MACE-MPA-0 (machine-learned potential) predicts that CaIrCuSi2 [I-4m2] has a volume of 16.7 Å³ per atom.